Simulation summary

CdMg3S4 in P-43m / r2SCAN's bands fitted to HSE06's (with spin-orbit coupling) / bandgap of the input band structure (HSE06 with SOC): 3.74 eV